Simulation summary

We ran HSE06 hybrid DFT on Sr$_{2}$Ti$_{3}$O$_{8}$ (C2/m) and found that its calculated band gap is 4.55 eV.
We ran DFT (PBEsol) on the (101) surface of Sc$_{2}$TiIr$_{5}$B$_{2}$ (P4/mbm) and found that its surface energy γ is 2.74 J/m2.
When the (110) surface of Pd$_{3}$InSb$_{2}$ (Cmcm) is calculated with the study of adsorption in the RPA (on RPBE's orbitals and structures), the energy of on-top CO relative to the most favourable alternative site in the random-phase approximation is -0.15 eV.
We ran r2SCAN meta-GGA on Zn24Ga24AsO24N23 (Cm) and found that its V/N is 11.9 Å^3/atom.
We ran r2SCAN meta-GGA on interstitial Co in C54 TiSi2 (Fddd) and found that its Co binding energy (one added atom) is -0.70 eV, its volume change on inserting one Co atom is 15.8 Å3 and its difference in total cell magnetic moment (with minus without one interstitial Co atom) is 0.00 μB.
When Mg2CdZnTe4 (I-42m) is calculated with r2SCAN+rVV10, the crystal density is 4.71 g/cm^3, the signed distance to the hull of all other phases (positive above) is 9 meV atom⁻¹ and the cohesive energy per atom is 2.84 eV/atom.
When CsYHgSe3 (Cmcm) (start: r²SCAN) is calculated with G0W0@r2SCAN, the minimum direct G0W0 band gap (r2SCAN starting point) is 2.83 eV and the difference between the direct and fundamental band gaps (G0W0 from r2SCAN) is 0.00 eV. Experiment gives it a band gap of 2.54 eV (orthorhombic, single crystal, (001) face, measured on (001) crystal face).
We ran derived from a search for surface states (r2SCAN+rVV10) on Sr$_{2}$P$_{2}$Se$_{6}$ (P2$_{1}$/c) (remark: may differ on a face or cut of like energy) and found that its bulk bandgap retention at the surface with a semilocal functional is 95 %.
When Sr$_{3}$EuO$_{4}$ (Cmmm) (U: 5, valence: 2) is calculated with r2SCAN+U, with Eu²⁺ and U = 5 eV, the highest filled 4f level in r2SCAN+U is 2.1 eV and the lowest-lying empty 4f level position calculated with r2SCAN + Hubbard U is 12.70 eV.
When BaAl$_{2}$O(BO$_{3}$)$_{2}$ (R32) is calculated with r2SCAN meta-GGA, the net spin moment is 0.00 μB/atom.
When the (111) surface of CuInTe$_{2}$ (I$\bar{4}$2d) is calculated with r2SCAN+rVV10 (remark: may be polar), the surface energy γ is 0.56 J/m2.
When the (001) surface of GdNi$_{2}$Sn (Pmma) (sites: 1) is calculated with RPA, on RPBE's structures, the hydrogen adsorption energy in the random phase approximation is 0.00 eV, the nitrogen adsorption energy in the random phase approximation is -0.09 eV and the RPA adsorption energy of H relative to that of N is 0.10 eV.